Simulation summary

Q: What does LAK give for a (11$\bar{2}$0) slab of MgGeN$_{2}$ (magnesium germanium nitride) in No. 156 (9.6 Å thick film)?
A: The electron affinity is 3.71 eV.

Q: What does HSEsol give for a thin (010)-oriented layer of SnSiO$_{4}$ (~10 Å thick ({110} of the parent tetragonal lattice))?
A: The electron affinity is 5.51 eV.

Task: estimate the DFT-PBE result for the (001) baddeleyite-type NbNO surface in No. 14 (10.2 Å thick film).
Answer: electron affinity 5.20 eV

Q: What does HSEsol give for a (0001) slab of low quartz (silica) (5.5 Å thick film)?
A: The electron affinity is 4.59 eV.
Measurements on SiO2 (phase not stated) find an electron affinity of 0.9 eV.

Q: What does DFT-PBEsol give for the (110) chalcopyrite cadmium germanium arsenide surface in No. 122 (8.4 Å thick film)?
A: The electron affinity is 4.42 eV.

Q: What does DFT-PBEsol give for the (111) c-silicon surface (H-terminated 9.5 Å slab)?
A: The electron affinity is 3.77 eV.

Task: estimate the optB88-vdW result for a (010) slab of HfTiO$_{4}$ (hafnium titanate) in No. 11 (5.8 Å thick film).
Answer: electron affinity 3.72 eV

Task: estimate the HSE06@PBE result for a thin (001)-oriented layer of MgTe (magnesium telluride) (≈12 Å thick, Te → Se substitution at the outermost Te sites).
Answer: electron affinity 3.53 eV

Task: estimate the DFT-PBE result for the (100) Mg$_{5}$S$_{3}$Te$_{2}$ surface in No. 119 (6.4 Å thick film).
Answer: electron affinity 3.26 eV

Task: estimate the PBEsol+D3 result for the (110) Cu$_{4}$OSe surface in No. 215 (6.6 Å thick film).
Answer: electron affinity 4.35 eV

Task: estimate the DFT-PBE result for a (11$\bar{2}$0) slab of CdSnP$_{2}$ (cadmium tin phosphide) in No. 160 (8.5 Å thick film).
Answer: electron affinity 4.58 eV
Measurements on CdSnP2 (chalcopyrite, I-42d) find an electron affinity of 4.41 eV.

Q: What does DFT-PBE give for the (11-20) surface of In2GaAs3 in P3m1 (8.4 Å film)?
A: The electron affinity is 3.93 eV.

Task: estimate the DFT-r2SCAN result for a two-dimensional (2D) nanosheet of Hf$_{2}$ZrS$_{6}$.
Answer: electron affinity 5.18 eV

Q: What does DFT-PBE give for the (11$\bar{2}$0) Al$_{2}$PAs surface in No. 160 (11.9 Å thick film)?
A: The electron affinity is 4.36 eV.

Q: What does LDA+U give for the (001) surface of TiO2 in Pnma (13.5 Å film)?
A: The electron affinity is 3.81 eV.
In experiments on TiO2 (rutile, P42/mnm), the electron affinity is 3.9 eV (approximate).

Q: What does PBE+D4 give for a (010) slab of sinoite (disilicon dinitride oxide) (11.0 Å thick film)?
A: The electron affinity is 3.47 eV.

Q: What does DFT-r2SCAN give for the (101) HfZr$_{4}$O$_{10}$ surface in No. 87 (8.5 Å thick film)?
A: The electron affinity is 2.18 eV.

Task: estimate the DFT (LDA) result for a (0001) slab of Lu$_{2}$S$_{3}$ (lutetium sulfide) in No. 167 (6.0 Å thick film).
Answer: electron affinity 3.19 eV

Q: What does HSE06@PBE give for a two-dimensional (2D) nanosheet of HfZrP$_{2}$ICl (remark: doubtful: the step to a band edge, which was taken from another method's bands, may not hold here)?
A: The electron affinity is 4.01 eV.

Q: What does DFT-PBE give for the (110) CsNaAu$_{2}$ surface in No. 123 (5.6 Å thick film)?
A: The electron affinity is 2.78 eV.

Q: What does DFT-PBE give for the (11$\bar{2}$0) MgCdSSe surface in No. 156 (8.3 Å thick film)?
A: The electron affinity is 3.89 eV.

Task: estimate the optB88-vdW result for a (11$\bar{2}$0) slab of LaYO$_{3}$ (lanthanum yttrium oxide) in No. 156 (3.8 Å thick film).
Answer: electron affinity 1.82 eV

Q: What does DFT-HSE06 give for a thin (100)-oriented layer of KMgBi (thickness ≈ 7 Å, indices referred to the ordered cell, In substituted for the outermost K)?
A: The electron affinity is 4.22 eV.

Q: What does DFT-PBEsol give for the (001) anatase hafnium oxide surface (13.1 Å thick film)?
A: The electron affinity is 2.31 eV.
As measured, HfO2 (phase not stated) has an electron affinity of 2.5 eV.

Task: estimate the DFT-PBEsol result for the (010) SrSnS$_{3}$ surface in No. 62 (3.9 Å thick film).
Answer: electron affinity 3.97 eV

Q: What does DFT-PBEsol give for the (100) Ga$_{2}$Al$_{3}$Sb$_{5}$ surface in No. 5 (19.4 Å thick film)?
A: The electron affinity is 4.09 eV.

Task: estimate the PW91 result for the (110) surface of zinc-blende CdS in F-43m (12.4 Å film).
Answer: electron affinity 4.45 eV
In the lab, CdS (P63mc) shows an electron affinity of 4.5 eV (approximate value).

Task: estimate the DFT-r2SCAN result for the (110) ZB gallium arsenide surface (8.0 Å thick film).
Answer: electron affinity 3.92 eV
When it is measured, the electron affinity is 4.07 eV (single crystal, (110) face, photoelectric threshold minus gap).

Q: What does DFT-PBEsol give for the (100) Zn$_{5}$S$_{3}$Se$_{2}$ surface in No. 5 (17.3 Å thick film)?
A: The electron affinity is 4.41 eV.

Q: What does PBE+D3 give for a two-dimensional (2D) nanosheet of As$_{2}$Se$_{3}$ (arsenic triselenide) in No. 14 (N = 2 layers)?
A: The electron affinity is 3.78 eV.

Q: What does DFT (LDA) give for the (11$\bar{2}$0) InGaNAs surface in No. 156 (5.7 Å thick film)?
A: The electron affinity is 5.05 eV.

Task: estimate the r2SCAN+rVV10 result for the (010) HfSnO$_{4}$ surface in No. 65 (13.8 Å thick film).
Answer: electron affinity 5.22 eV